[rev-vdW-DF2//r2SCAN+rVV10] amorphous Al2O3 with 7.2 OH per nm², inhibitor layer of butylamine (bound by BuNH2 + OH* → C4H10N* + H2O), 1.11 nm² cell (remark: r2SCAN+rVV10 missed its lab check on layers' densities and losses; one patch of a glass that a learned potential made; some protons have moved; the slab has a lower form): reaction energy per added molecule (from 0 to 0.9 per nm²) = 0.01 eV, reaction energy per added molecule (from 0.9 to 1.8 per nm²) = -0.24 eV, reaction energy per added molecule (from 1.8 to 2.7 per nm²) = 0.26 eV
[r2SCAN+rVV10 on rev-vdW-DF2 geometries] adsorbate-free Cu(100) surface, ordered monolayer of the sulfonic acid C18H38O3S (R-SO3H → RSO3* + ½ H2, R = octadecyl) (remark: not checked against measurements; a small difference, which magnifies errors): reaction energy per added molecule (on going from 3.94 to 4.51 per nm², negative if favourable) = -3.6 eV, reaction energy per added molecule (on going from 4.51 to 5.26 per nm², negative if favourable) = -2.9 eV
[rev-vdW-DF2//r2SCAN+rVV10] W(110) (clean surface), inhibitor layer of CF3C2H4SH (bound by CF3C2H4SH → C3H4SF3* + ½ H2), slab cell with a surface area of 1.48 nm² (remark: r2SCAN+rVV10 missed its lab check on layers' densities and losses; its electronic state is in doubt): reaction energy per added molecule (from 0 to 0.7 per nm²) = -2.43 eV, reaction energy per added molecule (from 0.7 to 1.3 per nm²) = -2.45 eV, reaction energy per added molecule (from 1.3 to 2 per nm²) = -2.59 eV, reaction energy per added molecule (from 2 to 2.7 per nm²) = -2.56 eV, reaction energy per added molecule (from 2.7 to 3.4 per nm²) = -2.55 eV, reaction energy per added molecule (from 3.4 to 4 per nm²) = -2.51 eV
[r2SCAN+rVV10 on rev-vdW-DF2 geometries] (101)-oriented α-cristobalite SiO2 with 4.9 × 10¹⁴ single ≡Si-OH groups per cm², ordered monolayer of the silanetriol C12H28O3Si (O-H* + R-Si(OH)3 → O-Si(OH)2R* + H2O, R = dodecyl) (remark: not checked against measurements; the silanes aren't cross-linked; a small difference, which magnifies errors): reaction energy per added molecule (on going from 2.45 to 4.90 per nm², negative if favourable) = -1.7 eV
[RPBE//r2SCAN+rVV10] Mo(110) (clean surface), inhibitor layer of methanesulfonic acid (bound by MeSO3H → CH3SO3* + ½ H2), slab cell with a surface area of 1.54 nm² (remark: r2SCAN+rVV10 missed its lab check on layers' densities and losses): reaction energy per added molecule (from 3.9 to 4.6 per nm²) = -0.58 eV, reaction energy per added molecule (from 4.6 to 5.2 per nm²) = 0.45 eV, reaction energy per added molecule (from 5.2 to 5.9 per nm²) = 0.31 eV, reaction energy per added molecule (from 5.9 to 6.5 per nm²) = 4.10 eV
[optB88-vdW on rev-vdW-DF2 geometries] adsorbate-free monoclinic HfO2(-111) surface, ordered monolayer of the phosphonic acid C6H7O3P (R-PO(OH)2 → RPO3H* + H*, R = phenyl, H* on a surface anion) (remark: not checked against measurements; a small difference, which magnifies errors; at one density or more, a proton has passed between the heads, so the equation gives their average form; at one density or more, protons moved, so the layer isn't quite the equation's product): reaction energy per added molecule (on going from 2.29 to 4.58 per nm², negative if favourable) = -2.3 eV